Calculated properties

With r2SCAN+D3(BJ), we obtain for a Ge-on-In substitution in chalcopyrite AgInS2 (I-42d, tetragonal) (site fraction 1/8) a substitution energy of 1.90 eV. Calculations on a Sn-on-Ga substitution in ordered In0.75Ga0.25Se (Pmm2, orthorhombic) (site fraction 1/4) with HSE06+D3(BJ) (remark: doubtful: it includes the strain energy of another functional's geometry) yield a substitution energy of 1.46 eV. With r2SCAN+SOC, we obtain for an As-on-Sb substitution (5-fold site) in CuTi2Sb3 (P-4m2, tetragonal) (site fraction 1/12) (remark: doubtful: it includes the strain energy of another functional's geometry) a substitution energy of -0.41 eV. With r2SCAN meta-GGA, we obtain for Cu substituting for Rh (site 1 of 2) in Ca2Rh4NiB4 (Fmmm) (1 in 12) a substitution energy of 1.68 eV. Calculations on a Sb-on-Se substitution in ordered Al2CS0.5Se0.5 (I-4, tetragonal) (site fraction 1/8) with SevenNet-0 (machine-learned potential) yield a substitution energy of 2.36 eV. Calculations on a Pb-on-Sb substitution in ordered SrPd2P1.5Sb0.5 (P-4m2, tetragonal) (site fraction 1/4) with r2SCAN meta-GGA yield a substitution energy of 0.57 eV. Calculations on a Ta-on-Mo substitution (site 3 of 3) in Mo3Rh5 (Amm2, orthorhombic) (site fraction 1/12) with PET-OMat-S (machine-learned potential) yield a substitution energy of -0.81 eV. With r2SCAN+SOC, we obtain for a Ga-on-Al substitution in Nb6PtAl (Pm-3, cubic) (site fraction 1/4) a substitution energy of 0.04 eV. Calculations on a substitutional W dopant in hexagonal diamond Si (P63/mmc, hexagonal) (site fraction 1/36) with PET-OMat-S (machine-learned potential) yield a substitution energy of 3.83 eV. Calculations on a S-on-Se substitution (site 1 of 3) in Hg4Zn2Se3Te3 (Pm, monoclinic) (site fraction 1/6) with r2SCAN+D4 yield a substitution energy of -0.05 eV. Calculations on Li substituting for Nb in 2H-NbS2 (P63/mmc) (1 in 8) with r2SCAN-L (remark: doubtful: it includes the strain energy of another functional's geometry) yield a substitution energy of 3.05 eV. With r2SCAN meta-GGA, we obtain for Na substituting for Li (site 1 of 2) in Li2PbGeCl6 (R3) (1 in 6) a substitution energy of 0.00 eV. Calculations on Sn substituting for Ga in L12 ScGa3 (Pm-3m) (1 in 24) with vdW-DF2 (remark: doubtful: it includes the strain energy of another functional's geometry) yield a substitution energy of 0.53 eV. With DFT (PBEsol), we obtain for Cu substituting for Pt in HfPtNi4 (F-43m) (1 in 4) a substitution energy of 0.91 eV. Calculations on B substituting for Si (site 6 of 11) in SnSi11 (Pm) (1 in 22) with TPSS (remark: doubtful: it includes the strain energy of another functional's geometry) yield a substitution energy of 0.87 eV. With HSE06 hybrid DFT, we obtain for Ca substituting for Hf in SrHfO3 (Pnma) (1 in 8) a substitution energy of 8.92 eV. With MACE-MPA-0 (machine-learned potential), we obtain for a Ga-on-Hg substitution in ordered Cd0.75Hg0.25S0.75Se0.25 (R3m, rhombohedral) (site fraction 1/4) a substitution energy of -0.76 eV. With DFT (PBEsol), we obtain for a Ca-on-Ba substitution in Ba2Au (I4/mmm, tetragonal) (site fraction 1/18) a substitution energy of 0.06 eV. Calculations on a vanadium-on-Ti substitution in C54-TiSi2 (site fraction 1/12) with r2SCAN meta-GGA yield a substitution energy of 0.28 eV. Calculations on a F-on-O substitution (site 4 of 4) in hexagonal GdInO3 (site fraction 1/18) with SevenNet-l3i5 (machine-learned potential) yield a substitution energy of -0.73 eV. With optB88-vdW, we obtain for a Sn-on-Ga substitution in GaAl5Sb6 (R3, rhombohedral) (site fraction 1/4) (remark: doubtful: it includes the strain energy of another functional's geometry) a substitution energy of 0.95 eV. Calculations on Ag substituting for Ni (next to 9 Ni and 3 Si) in Ni5Si (P-62m) (1 in 30) with SevenNet-0 (machine-learned potential) yield a substitution energy of 1.46 eV. Calculations on a Ru-on-Fe substitution in FeCoPt2 (Cmmm, orthorhombic) (site fraction 1/8) with BEEF-vdW (remark: doubtful: it includes the strain energy of another functional's geometry) yield a substitution energy of 0.95 eV. Calculations on a Pt-on-Ti substitution (15-fold site) in hexagonal Ti5Si3 (site fraction 1/20) with HSE06 hybrid DFT (remark: doubtful: it includes the strain energy of another functional's geometry) yield a substitution energy of 0.38 eV.